- α-cristobalite SiO2(101) with 4.9 single silanols per nm², reaction O-AlH2(NMe3)* + NH3 → O-AlH(NH2)(NMe3)* + H2 (co-reactant's ligand exchange; following O-H* + AlH3(NMe3) → O-AlH2(NMe3)* + H2; the grafted Al is bonded to one O of the surface), 1.63 nm² cell: RPBE//r2SCAN+rVV10 (remark: r2SCAN+rVV10 missed its lab check on barriers; a barrierless path may exist) activation barrier (from the adsorbed state) 0.60 eV, transition-state energy (relative to the separated reactants) 0.38 eV, reverse barrier (from the adsorbed products) 0.96 eV
- hydrogen-passivated Si(100)-2×1 surface with one H bonded to each dimer Si atom, reaction Si-H* + Si(OEt)4 → Si-OEt* + SiH(OEt)3 (ligand's swap with surface hydrogen), 1.18 nm² supercell: HSE06-D3(BJ)//r2SCAN+rVV10 (remark: not checked against measurements; a lower path may exist) activation barrier (from the adsorbed state) 1.39 eV, transition-state energy (relative to the separated reactants) 0.68 eV, reverse barrier (from the adsorbed products) 0.88 eV, overall barrier (largest rise from any state to a later one, desorption included) 1.39 eV
- Si0.5Ge0.5(100)(2×1) with two H per dimer (one on each atom), etch step (*Si)2(*SiH)GeH → the surface without it + GeH2(g) (GeH2 leaving, with its neighbour's H), at the Ge that starts bonded to H at 1.54, Si at 2.40, Si at 2.41 and Si at 2.44 Å, whose 2.41 Å bond breaks, whose 2.40 Å bond breaks, whose 2.44 Å bond breaks, 1.22 nm² cell: RPBE//r2SCAN+rVV10 (remark: r2SCAN+rVV10 missed its lab check on barriers; for the first to leave a perfect terrace; one random arrangement of the alloy; the products lie above the transition state; the saddle covers only part of the step) activation barrier 1.43 eV
- a-Ta2O5 slab with a surface OH concentration of 4.7 per nm², reaction O-TiCl3* + H2O → O-TiCl2(OH)* + HCl (co-reactant's ligand exchange; following O-H* + TiCl4 → O-TiCl3* + HCl; the grafted Ti is bonded to two O and one OH of the surface), 1.27 nm² supercell: rev-vdW-DF2//r2SCAN+rVV10 (remark: r2SCAN+rVV10 missed its lab check on barriers; a higher saddle may lie on the way; one patch of a glass that a learned potential made; the barrier may be largely the molecule's release from another site) activation barrier (from the adsorbed state) 0.90 eV, transition-state energy (relative to the separated reactants) 0.09 eV, reverse barrier (from an intermediate) 0.48 eV, overall barrier (largest rise from any state to a later one, desorption included) 1.03 eV
- amorphous Nb2O5, reaction Nb-O + CH3OH → Nb-OCH3 + H-O of one molecule with one Nb-O bond, at the bond with the lowest transition state found: r2SCAN on r2SCAN+rVV10 geometries (remark: barely checked against measurements; a learned potential made the glass; probably about 0.2 eV too low, to judge by coupled cluster on molecules; the search is unsure in glasses with a metal; the attacked bond doesn't fully break) activation barrier (from the molecule's lowest state beside the bond) 0.28 eV
- otherwise clean GaAs(001) with the c(4×4)α reconstruction, reaction AsH2C(CH3)3(g) + Cl* → AsHC(CH3)3* + HCl(g) (exchange with a surface group; the molecule's H atom bonds to the surface group's Cl atom, and the rest of the molecule stays on the surface) at a surface Ga atom, H-capped neighbouring As, middle dimer of the block, lateral cell 1.28 nm²: HSE06-D3(BJ)//r2SCAN+rVV10 (remark: not checked against measurements; the barrier may be largely the molecule's release from another site) activation barrier (from the adsorbed state) 1.78 eV, transition-state energy (relative to the separated reactants) 0.45 eV
- amorphous Si3N4 slab bearing 4.3 NH2 and 4.3 NH per square nanometer of surface, etch step (*N)3Si(OH) + H2O(g) → (*N)2Si(OH)2 + *NH (H2O breaking the Si-N back bond, with a neighbouring group of the surface as the proton's relay), 1.16 nm² slab cell, reaction at the Si with starting bonds of 1.65 Å to O and 1.73, 1.78 and 1.79 Å to N, of which the 1.73 Å one is cleaved: HSE06-D3(BJ)//r2SCAN+rVV10 (remark: r2SCAN+rVV10 missed its lab check on barriers; a lower path may exist; its edge-sharing tetrahedra may be unusually reactive; one patch of a glass that a learned potential made; one site of one small amorphous model; the surface is metastable, as it has a lower form) activation barrier (from the adsorbed state) 2.17 eV, transition-state energy (relative to the separated reactants) 1.35 eV, reverse barrier 1.56 eV
- AlN(10-10) with NH2 on every surface Al and H on every surface N, one per atom, reaction N-AlMe(OiPr)* + NH2 → N-Al(NH2)(OiPr)* + Me (ligand's substitution by a radical; following N-H* + AlMe2(OiPr) → N-AlMe(OiPr)* + CH4; the grafted Al is bonded to one N and one NH2 of the surface), 0.93 nm² surface cell: r2SCAN+rVV10 (remark: not checked against measurements) activation barrier (from the adsorbed state) 1.18 eV, transition-state energy (relative to the separated reactants) 0.77 eV, reverse barrier (from the adsorbed products) 2.24 eV
- hydroxylated monoclinic HfO2(-111), with 2.3 terminal OH and 2.3 bridging OH per nm², reaction O-Co(C5H5)* + H2O → O-Co(OH)* + CpH (co-reactant's ligand exchange; following O-H* + CoCp2 → O-Co(C5H5)* + CpH; the grafted Co is bonded to two O of the surface), 1.31 nm² cell: HSE06-D3(BJ)//r2SCAN+rVV10 (remark: r2SCAN+rVV10 missed its lab check on barriers; a spin crossing wasn't calculated; the barrier may be largely the molecule's release from another site) activation barrier (from the adsorbed state) 1.34 eV, transition-state energy (relative to the separated reactants) 0.05 eV, reverse barrier (from the adsorbed products) 0.56 eV, overall barrier (largest rise from any state to a later one, desorption included) 1.52 eV
- β-ZrF4(-111), ligand transfer F* + CCl4 → Cl* + CFCl3, which hands Cl to a top Zr atom (originally bonded to 6 F), 1.80 nm² cell: rev-vdW-DF2//r2SCAN+rVV10 (remark: r2SCAN+rVV10 missed its lab check on barriers; a lower path may exist; the saddle may be that of another motion) activation barrier (from the adsorbed state) 1.29 eV, transition-state energy (relative to the separated reactants) 0.87 eV, reverse barrier (from the adsorbed products) 1.11 eV, overall barrier (largest rise from any state to a later one, desorption included) 1.29 eV
- vitreous SnO2, reaction Sn-O + NH3 → Sn-NH2 + H-O of one molecule with one Sn-O bond, for one 2.01 Å Sn–O bond chosen for its low-energy transition state, attacked Sn coordinated by 6 O, leaving O by 3 Sn, Sn–O–Sn angles 132° and 138° to that bond: PBE0-D3(BJ) on r2SCAN+rVV10 geometries (remark: barely checked against measurements; a learned potential made the glass; other bonds change too; probably about 0.2 eV too low, to judge by coupled cluster on molecules; the search is unsure in glasses with a metal; includes the molecule's move from another atom, where it may react more easily; the attacked bond doesn't fully break) activation barrier (from the molecule's lowest state beside the bond) 0.48 eV
- otherwise clean Ge(001)-2×1, reaction BCl* → B* + Cl* (decomposition of an adsorbed fragment; the group's Cl moves to a surface Ge atom that is two bonds from its site) bridging the two atoms of one dimer (Ge and Ge), 2.56 nm² cell: r2SCAN+rVV10 (remark: this method missed its lab check on barriers) activation barrier 1.27 eV, reverse barrier 1.05 eV
- otherwise clean Ge(111)-2x2 adatom structure, reaction Br* + H* → HBr(g) (recombinative desorption) at an adatom and the nearest rest atom (Ge-Br and Sn-H), 1.66 nm² surface cell: rev-vdW-DF2//r2SCAN+rVV10 (remark: r2SCAN+rVV10 missed its lab check on barriers) activation barrier 0.77 eV, reverse barrier (from the adsorbed products) 0.10 eV, overall barrier (largest rise from any state to a later one, desorption included) 0.90 eV
- clean InN(000-1)-2×2 with In adatoms, reaction Ga(CH3)3(g) → Ga(CH3)2* + CH3* (dissociative adsorption; Ga(CH3)2 goes to the N rest atom and CH3 to the In adatom) at an adatom and the nearest rest atom (bare In and bare N), 1.30 nm² cell: HSE06-D3(BJ)//r2SCAN+rVV10 (remark: r2SCAN+rVV10 missed its lab check on barriers) activation barrier (from the adsorbed state) 0.01 eV, transition-state energy (relative to the separated reactants) -2.60 eV, reverse barrier 1.03 eV
- hydroxylated α-Al2O3(0001), with 15.3 bridging OH per nm², reaction O-H* + [Cu(iPr-amd)]2 → O-Cu2(iPr-amd)* + HiPr-amd (first ligand exchange; iPr-amd = N,N'-diisopropylacetamidinato), 1.37 nm² cell: RPBE//r2SCAN+rVV10 (remark: r2SCAN+rVV10 missed its lab check on barriers) activation barrier (from the adsorbed state) 1.96 eV, transition-state energy (relative to the separated reactants) 3.25 eV, reverse barrier (from the adsorbed products) 0.61 eV, overall barrier (largest rise from any state to a later one, desorption included) 3.25 eV
- vitreous In2O3, reaction In-O + NH3 → In-NH2 + H-O of one molecule with one In-O bond, one scissile bond of 2.1 Å picked for a low-energy TS, attacked In centre bearing 5 O, departing O bearing 4 In at 109°, 122° and 123° to the scissile bond: rev-vdW-DF2 on r2SCAN+rVV10 geometries (remark: barely checked against measurements; a learned potential made the glass; other bonds change too; probably about 0.2 eV too low, to judge by coupled cluster on molecules; the search is unsure in glasses with a metal; includes the molecule's move from another atom, where it may react more easily; leaves out any barrier to the bond's final parting) activation barrier (from the molecule's lowest state beside the bond) 0.19 eV
- H-precovered 4H-SiC(0001) surface with bilayer steps, bare only where the reaction needs open sites, reaction CH3* + H* → CH2* + H2(g) (elimination from an adsorbed fragment; the group's H leaves with the other site's H) at two neighbouring atoms of a step's edge (C-CH3 and C-H), 2.62 nm² surface cell: HSE06-D3(BJ)//r2SCAN+rVV10 with a ωB97M-V cluster correction (remark: not checked against measurements; a lower path may exist; the saddle may be that of another motion) activation barrier 4.53 eV, reverse barrier (from the adsorbed products) 0.52 eV
- amorphous InGaZnO4 with 6.9 OH per nm², reaction O-SiCl3* + H2O → O-SiCl2(OH)* + HCl (co-reactant's ligand exchange; following O-H* + SiCl4 → O-SiCl3* + HCl; the grafted Si is bonded to one O of the surface), 1.16 nm² cell: RPBE//r2SCAN+rVV10 (remark: r2SCAN+rVV10 missed its lab check on barriers; a lower path may exist; one patch of a glass that a learned potential made) activation barrier (from the adsorbed state) 1.23 eV, transition-state energy (relative to the separated reactants) 0.90 eV, reverse barrier (from the adsorbed products) 0.91 eV
- hydroxylated hexagonal La2O3(0001), with 10.0 OH per nm², reaction O-AlMeCl* + H2O → O-AlCl(OH)* + CH4 (co-reactant's ligand exchange; following O-H* + AlMe2Cl → O-AlMeCl* + CH4; the grafted Al is bonded to one O and one OH of the surface), 1.20 nm² cell: rev-vdW-DF2//r2SCAN+rVV10 (remark: r2SCAN+rVV10 missed its lab check on barriers; a higher saddle may lie on the way; the barrier may be largely the molecule's release from another site; the saddle covers only a later part of the step) activation barrier (from the adsorbed state) 1.16 eV, transition-state energy (relative to the separated reactants) 0.37 eV
- vitreous Na2Si2O5, reaction Si-O + HF → Si-F + H-O of one molecule with one Si-O bond, avg. over 3 typical bond sites: rev-vdW-DF2 on r2SCAN+rVV10 geometries (remark: barely checked against measurements; a learned potential made the glass; probably about 0.2 eV too low, to judge by coupled cluster on molecules; the search is unsure in glasses with a metal; includes the molecule's move from another atom, where it may react more easily; at some sites a higher saddle may lie on the way) activation barrier (from the molecule's lowest state beside the bond) 1.42 eV
- H-terminated diamond(100)-(2×1), one H per dimer atom, etch step (*C)2(*CH)CH + HF(g) → (*C)(*CH)CHF + *CH (HF breaking the C-C back bond), 1.01 nm² surface cell: HSE06-D3(BJ)//r2SCAN+rVV10 (remark: r2SCAN+rVV10 missed its lab check on barriers) activation barrier (from the adsorbed state) 4.67 eV, transition-state energy (relative to the separated reactants) 4.56 eV, reverse barrier 1.10 eV, overall barrier (largest rise from any state to a later one) 4.67 eV
- hydroxylated anatase TiO2(001) with 4.7 terminal OH/nm², reaction (O)2Ti(OiPr)2* + H2O → (O)2Ti(OH)(OiPr)* + iPrOH (co-reactant's ligand exchange; following O-H* + Ti(OiPr)4 → O-Ti(OiPr)3* + iPrOH and then O-H* + O-Ti(OiPr)3* → (O)2Ti(OiPr)2* + iPrOH; the grafted Ti is bonded to two O of the surface), 1.28 nm² surface cell: ωB97M-V//r2SCAN+rVV10 (remark: r2SCAN+rVV10 missed its lab check on barriers) activation barrier (from the adsorbed state) 0.37 eV, transition-state energy (relative to the separated reactants) -0.22 eV, reverse barrier (from the adsorbed products) 0.26 eV, overall barrier (largest rise from any state to a later one, desorption included) 0.86 eV